Simulation summary

r²SCAN+rVV10 gives C₁₁H₁₁BrO₂S in Cc a S 3p orbital occupancy per atom of 2.8, a centre of gravity of the occupied S 3p states with respect to the top of the valence band of -4.91 eV, a Br 4p orbital occupancy per atom of 5.0 and a centre of gravity of the occupied Br 4p states with respect to the top of the valence band of -2.43 eV. r²SCAN+rVV10 gives the rubidium yttrium tin selenide Rb₃Y₃SnSe₈ in R-3m a Se 4p orbital occupancy per atom of 4.8 and a centre of gravity of the occupied Se 4p states with respect to the top of the valence band of -1.54 eV. r²SCAN predicts that the lanthanum nickel silicide La₂Ni₃Si₂ in C2/m has a Si 3p orbital occupancy per atom of 3.0 and an occupied Si 3p band center relative to the Fermi level of -3.29 eV. r²SCAN gives the strontium platinum zirconium oxide Sr₂PtZrO₆ in Fm-3m a Pt 5d orbital occupancy per atom of 7.5, a centre of gravity of the occupied Pt 5d states with respect to the top of the valence band of -4.03 eV, a Zr 4d orbital occupancy per atom of 2.0, a centre of gravity of the occupied Zr 4d states with respect to the top of the valence band of -4.18 eV, an O 2p orbital occupancy per atom of 5.1 and a centre of gravity of the occupied O 2p states with respect to the top of the valence band of -3.25 eV. r²SCAN gives Sc3PdGe3 in C2/m a Sc 3d orbital occupancy per atom of 1.9, an occupied Sc 3d band center relative to the Fermi level of -1.92 eV, a Pd 4d orbital occupancy per atom of 9.3, an occupied Pd 4d band center relative to the Fermi level of -3.90 eV, a Ge 4s orbital occupancy per atom of 1.4 and an occupied Ge 4s band center relative to the Fermi level of -9.05 eV. r²SCAN predicts that the tungsten chromium boride WCr₂B₄ in Immm has a W 5d orbital occupancy per atom of 4.8, an occupied W 5d band center relative to the Fermi level of -4.91 eV, a Cr 3d orbital occupancy per atom of 5.1, an occupied Cr 3d band center relative to the Fermi level of -2.63 eV, a B 2p orbital occupancy per atom of 2.5 and an occupied B 2p band center relative to the Fermi level of -5.98 eV. r²SCAN predicts that the Ca-Pd-Al compound Ca₂Pd₂Al₃ in C2/m has a Pd 4d orbital occupancy per atom of 9.4, an occupied Pd 4d band center relative to the Fermi level of -3.76 eV, an Al 3p orbital occupancy per atom of 2.5 and an occupied Al 3p band center relative to the Fermi level of -2.73 eV. r²SCAN+rVV10 predicts that C₁₀H₅BrCl₂N₂ in P2₁ has a C 2p orbital occupancy per atom of 2.7, a centre of gravity of the occupied C 2p states with respect to the top of the valence band of -4.84 eV, a H 1s orbital occupancy per atom of 0.7, a centre of gravity of the occupied H 1s states with respect to the top of the valence band of -5.57 eV, a N 2p orbital occupancy per atom of 3.6 and a centre of gravity of the occupied N 2p states with respect to the top of the valence band of -3.40 eV. r²SCAN predicts that La3Fe7B2 in R-3m has a La 5d orbital occupancy per atom of 2.6, an occupied La 5d band center relative to the Fermi level of -2.25 eV, a La 4f orbital occupancy per atom of 0.2, an occupied La 4f band center relative to the Fermi level of -1.62 eV, a Fe 3d orbital occupancy per atom of 6.7 and an occupied Fe 3d band center relative to the Fermi level of -2.54 eV. r²SCAN gives ScFe10Si2 in Immm a Sc 3d orbital occupancy per atom of 2.0, an occupied Sc 3d band center relative to the Fermi level of -2.07 eV, a Fe 3d orbital occupancy per atom of 6.8, an occupied Fe 3d band center relative to the Fermi level of -2.54 eV, a Si 3p orbital occupancy per atom of 3.3 and an occupied Si 3p band center relative to the Fermi level of -4.37 eV. r²SCAN predicts that the Ag-Al compound Ag₅Al₂ in C2/c has an Ag 4d orbital occupancy per atom of 9.8, an occupied Ag 4d band center relative to the Fermi level of -5.31 eV, an Al 3p orbital occupancy per atom of 2.6 and an occupied Al 3p band center relative to the Fermi level of -3.63 eV. r²SCAN predicts that the Ba-Mg-Ir-In compound BaMgIrIn₂ in P4/mmm has an In 5p orbital occupancy per atom of 2.5 and an occupied In 5p band center relative to the Fermi level of -2.55 eV. r²SCAN gives the barium tin oxide BaSn₂O₃ in C2 an O 2p orbital occupancy per atom of 5.1 and a centre of gravity of the occupied O 2p states with respect to the top of the valence band of -3.00 eV. r²SCAN+U gives FeMoO₄F in C2/c a F 2p orbital occupancy per atom of 5.7 and a centre of gravity of the occupied F 2p states with respect to the top of the valence band of -2.89 eV. r²SCAN predicts that La₂CuCdAs₂O₂ in P-4m2 has a Cd 4d orbital occupancy per atom of 9.9, an occupied Cd 4d band center relative to the Fermi level of -8.71 eV, an As 4s orbital occupancy per atom of 1.7, an occupied As 4s band center relative to the Fermi level of -10.53 eV, an As 4p orbital occupancy per atom of 4.2 and an occupied As 4p band center relative to the Fermi level of -2.20 eV. r²SCAN predicts that aluminate sodalite Cd₄Al₆O₁₂S has a Cd 4d orbital occupancy per atom of 9.9, a centre of gravity of the occupied Cd 4d states with respect to the top of the valence band of -5.96 eV, an Al 3p orbital occupancy per atom of 0.7, a centre of gravity of the occupied Al 3p states with respect to the top of the valence band of -2.70 eV, an O 2p orbital occupancy per atom of 5.3 and a centre of gravity of the occupied O 2p states with respect to the top of the valence band of -1.80 eV.